Calculated properties

Task: estimate the DFT (r2SCAN) result for Ta3CaSr4O12 [Im-3m].
Answer: nearest-neighbour bond length d(Ta–O) 1.92 Å, nearest-neighbour bond length d(Ca–O) 2.18 Å and nearest-neighbour bond length d(Sr–O) 2.89 Å

Task: estimate the r²SCAN+rVV10 result for Sn3BaS4 [Pm].
Answer: nearest-neighbour bond length d(Sn–S) 2.52 Å and nearest-neighbour bond length d(Ba–S) 3.11 Å

Task: estimate the DFT (r2SCAN) result for LiNaB4O7 [Fdd2].
Answer: nearest-neighbour bond length d(B–O) 1.35 Å, nearest-neighbour bond length d(Li–O) 1.93 Å and nearest-neighbour bond length d(Na–O) 2.30 Å

Q: What does DFT (r2SCAN) give for Mg4SrBa8H [I4/m]?
A: The nearest-neighbour bond length d(Ba–H) is 2.92 Å, the nearest-neighbour bond length d(Sr–H) is 3.11 Å, the nearest-neighbour bond length d(Sr–Mg) is 3.68 Å and the nearest-neighbour bond length d(Ba–Mg) is 3.69 Å.

Q: What does DFT (r2SCAN) give for PbRhAcO [P4/nmm]?
A: The nearest-neighbour bond length d(Ac–O) is 2.49 Å and the nearest-neighbour bond length d(Rh–Pb) is 2.66 Å.

Q: What does DFT (r2SCAN) give for Al4Sr9Ba3O16F4 [P422]?
A: The nearest-neighbour bond length d(Al–O) is 1.78 Å, the nearest-neighbour bond length d(Sr–O) is 2.48 Å, the nearest-neighbour bond length d(Sr–F) is 2.55 Å and the nearest-neighbour bond length d(Ba–F) is 2.78 Å.

Task: estimate the DFT (r2SCAN) result for MnRh3Pt [P21/m].
Answer: nearest-neighbour bond length d(Mn–Rh) 2.65 Å, nearest-neighbour bond length d(Mn–Pt) 2.66 Å and shortest Rh–Rh distance 2.66 Å

Task: estimate the r²SCAN+U+rVV10 result for C4H8N2NiO6 [P21/c].
Answer: nearest-neighbour bond length d(N–H) 1.02 Å, nearest-neighbour bond length d(H–C) 1.10 Å, nearest-neighbour bond length d(C–O) 1.25 Å and nearest-neighbour bond length d(Ni–O) 2.04 Å

Task: estimate the r²SCAN+rVV10 result for C11H14O3S2 [P21].
Answer: nearest-neighbour bond length d(C–H) 1.08 Å, nearest-neighbour bond length d(C–O) 1.21 Å, shortest C–C distance 1.39 Å, nearest-neighbour bond length d(O–S) 1.45 Å and nearest-neighbour bond length d(C–S) 1.76 Å

Task: estimate the DFT (r2SCAN) result for Ca2AgZn4Si3 [P-4m2].
Answer: nearest-neighbour bond length d(Zn–Si) 2.39 Å, nearest-neighbour bond length d(Ag–Zn) 2.56 Å and nearest-neighbour bond length d(Ca–Si) 3.13 Å

Task: estimate the DFT (r2SCAN) result for ZrCaO3 [I4/mcm].
Answer: nearest-neighbour bond length d(Zr–O) 2.06 Å and nearest-neighbour bond length d(Ca–O) 2.48 Å

Task: estimate the DFT (r2SCAN) result for Mn4ZrMg [F-43m].
Answer: shortest Mn–Mn distance 2.59 Å, nearest-neighbour bond length d(Mg–Mn) 3.05 Å and nearest-neighbour bond length d(Zr–Mn) 3.05 Å

Q: What does DFT (r2SCAN) give for TaSc2MgN4 [P2/m]?
A: The nearest-neighbour bond length d(Ta–N) is 2.12 Å, the nearest-neighbour bond length d(Mg–N) is 2.20 Å and the nearest-neighbour bond length d(Sc–N) is 2.20 Å.

Task: estimate the r²SCAN+rVV10 result for NbI3 [C2/m].
Answer: nearest-neighbour bond length d(Nb–I) 2.82 Å

Task: estimate the DFT (r2SCAN) result for Ni2YGeP [I4mm].
Answer: nearest-neighbour bond length d(Ni–P) 2.25 Å, nearest-neighbour bond length d(Ni–Ge) 2.35 Å and nearest-neighbour bond length d(Y–Ge) 3.03 Å

Task: estimate the DFT (r2SCAN) result for WTa2Ge6 [C222].
Answer: shortest Ge–Ge distance 2.63 Å, nearest-neighbour bond length d(W–Ge) 2.64 Å and nearest-neighbour bond length d(Ta–Ge) 2.66 Å